Simulation summary

According to LDA, Sn3ZnO4 [Fmm2] has a formation energy per atom of -1.44 eV/atom.
At the GGA-PBE level, ordered Sn0.5Ge0.5Te [Pm] shows a calculated lowest direct bandgap of 0.171 eV.
According to PET-OMAD-S (machine-learned potential), Ta2WC3 [C2/m] has a cell volume per atom of 10.7 A^3/atom.
At the GFN1-xTB (tight binding) level, ordered Ge0.25Si0.75 [P3m1] (at a pressure of 4 GPa) shows a cell volume per atom of 21.6 A^3/atom.
According to rev-vdW-DF2, PbHfO2S [P4/mmm] (at a pressure of 15 GPa) has an electron band mass of 0.16 m_e.
According to GGA-PBE, a two-dimensional crystal of FeTaSe4 (+3.6% uniaxial strain along the shortest lattice vector) has a softest optical mode frequency at q = 0 (negative if unstable) of 103.1 cm^-1.
According to revTPSS, scandium aluminate [R3c] has a calculated Eg of 4.98 eV.
According to PBE+U, Na2NiF4 [Pbam] has a cell volume per atom of 12.4 A^3/atom.